Simulation summary

We ran DFT-r2SCAN on Li3Sc3TiSe8 in R-3m and found that its average partial charge on lithium by Bader partitioning is 0.90 e, its average partial charge on scandium by Bader partitioning is 1.80 e, its average partial charge on titanium by Bader partitioning is 1.79 e and its average partial charge on selenium by Bader partitioning is -1.24 e.
When Y4Ni3Ir in Pmm2 is calculated with DFT-r2SCAN, the Y 4d orbital occupancy per atom is 2.1, the centroid of the occupied Y 4d PDOS (EF = 0) is -2.17 eV, the Ni 3d orbital occupancy per atom is 8.9, the centroid of the occupied Ni 3d PDOS (EF = 0) is -1.80 eV, the Ir 5d orbital occupancy per atom is 8.2 and the centroid of the occupied Ir 5d PDOS (EF = 0) is -2.64 eV.
When Zr5Rh in P4/mmm is calculated with DFT-r2SCAN, the Zr-4d N(EF) per eV per Zr atom is 0.94 and the Rh-4d N(EF) per eV per Rh atom is 0.53.
When LaIr2B2 in Fddd is calculated with DFT-r2SCAN, the density of states at the Fermi level with spin-orbit coupling is 0.39 per eV per atom and the cohesive energy with SOC is 6.64 eV per atom.
We ran DFT-r2SCAN on Er2Ru3Ge5 in Ibam and found that its Drude plasma frequency is 1.48 eV, its square root of the mean-square Fermi velocity is 3.43 ×10⁵ m/s, its bulk resistivity × electron mean free path is 83.0 ×10⁻¹⁶ Ω m², its lowest plasma frequency ωp is 0.78 eV, its ħω_p (max) is 1.97 eV and its resistivity scaling figure of merit ρλ for the best axis is 50.8 ×10⁻¹⁶ Ω m².
We ran DFT-r2SCAN on the calcium neptunium plutonium nitride Ca3Np2PuN6 in C2/m and found that its Ca-3d N(EF) per eV per Ca atom is 0.11, its Np-6d N(EF) per eV per Np atom is 0.12, its Np-5f N(EF) per eV per Np atom is 0.92, its Pu-6d N(EF) per eV per Pu atom is 0.16, its Pu-5f N(EF) per eV per Pu atom is 0.80 and its N-2p N(EF) per eV per N atom is 0.043.
When the magnesium nickel rhodium carbide MgNi2RhC in P4/mmm is calculated with DFT-r2SCAN, the CIE 1976 lightness is 76, the a* value is 0.00, the CIE 1976 b* coordinate is 4 and the CIELAB chroma is 4.
We ran DFT-r2SCAN on Mg3Rh4Si in I4/mmm and found that its average QTAIM atomic volume of Mg is 4.9 Å3, its average QTAIM atomic volume of Rh is 21.1 Å3 and its average QTAIM atomic volume of Si is 11.9 Å3.
When Eu2BN2I in R-3m is calculated with DFT-r2SCAN, the nearest-neighbour bond length d(B–N) is 1.34 Å, the nearest-neighbour bond length d(Eu–N) is 2.49 Å and the nearest-neighbour bond length d(Eu–I) is 3.42 Å.
When the chromium manganese phosphide CrMnP in P-62m is calculated with DFT-r2SCAN, the fractional change in magnetic moment per fractional change in volume is 1.08 and the B is 77.7 GPa.
We ran DFT-r2SCAN on Y2RuGa6 in P-3m1 and found that its average partial charge on yttrium by Bader partitioning is 1.61 e, its average partial charge on ruthenium by Bader partitioning is -0.96 e and its average partial charge on gallium by Bader partitioning is -0.38 e.
When Th3AlC3 in P4/mmm is calculated with DFT-r2SCAN, the imaginary part of the interband dielectric function at 3 eV is 8.9 and the imaginary part of the interband dielectric function at 5 eV is 7.8.